DFT results

compound	symmetry	case	functional	shortest distance between the two Tl atoms [Å]
In₂₅Tl₂Pd₁₈	C2/m, No. 12	close pair	r²SCAN	3.121